DFT results

r²SCAN run on ScGaV2O8 [No. 2] finished: harmonic mean of the directional hole effective masses = 2.481 m_0
r²SCAN run on H4NiO2F2 [No. 12] finished: magnetic moment = 0.22 μB/atom